Computed values

Calculations on 1L-In2S3 (α-In2Se3 type) (at +4% biaxial strain, in a form with sixfold metals and the middle anion centred (AbCaB), on the polar form's lattice) with r2SCAN (remark: not checked against measurements) yield a ΔE relative to the polar phase of 255.50 meV per 5-atom cell.